First-principles data

[HSE06@PBE] GaAl5As6 [Pmm2], Sb substituting for As (site 2 of 4), 1 in 12: calculated largest E_g near the Fermi energy = 1.795 eV, calculated occupied-unoccupied gap = 1.795 eV
[LDA] bcc indium, (1 1 0)-oriented surface, film 10.7 angstroms in thickness (remark: doubtful): DOS within ~0.2 eV of E_F = 0.457 states/eV per atom
[RPBE] TiNiSi4 [R-3m], (11-20)-oriented surface, film 5.5 angstroms in thickness: work function Φ = 4.37 eV
[PET-OMAD-S (machine-learned potential)] Pt3SSe5 [Cm], Sb substituting for Se (site 5 of 5), 1 in 15 (remark: doubtful: it includes the strain energy of another functional's geometry): substitutional energy = -0.15 eV
[r²SCAN] Sn3PbSe4 [Pm-3m]: mass per unit volume = 6.571 g/cm³, mean nearest-neighbour distance = 3.028 Å, cell length a = 6.057 Å, mean bond length at the Pb site for 6-fold coordination = 3.028 Å, mean bond length at the Sn site for 6-fold coordination = 3.028 Å
[r²SCAN] ordered Hf0.25Ti1.75N [Amm2], carbon atom occupying a nitrogen lattice site (site 1 of 3), 1/8 substitution: DOS within ~0.4 eV of E_F = 0.471 states/eV per atom
[PET-OMAD-S (machine-learned potential)] Ca4InAuN2 [Amm2]: atomic volume = 20.3 Å^3/atom
[vdW-DF-cx] Cu2Cd3Sn3O8 [C2], neutral cadmium-on-tin antisite (site 1 of 2), 32-atom host supercell, chemical potentials taken from the elemental phases (remark: doubtful: it includes the strain energy of another functional's geometry): E_form = 1.13 eV
[LDA] ordered GeS0.5Se0.5, indium atom occupying a germanium lattice site (next to 2 S and 1 Se) in a sheet, 1/16 substitution: work function Φ = 4.66 eV
[rev-vdW-DF2] ZrSnSSe3 [P3m1], aluminum atom occupying a tin lattice site, 1/4 substitution: substitutional energy = -0.66 eV
[GGA-PBEsol] Tl3VSe2S2 [Fmm2]: formation energy referenced to the I-43m phases of Tl3VSe4 and Tl3VS4 = -1.874 meV atom⁻¹
[MACE-MPA-0 (machine-learned potential)] La2Sb [I4/mmm], bismuth atom occupying an antimony lattice site, 1/10 substitution: substitutional energy = 0.49 eV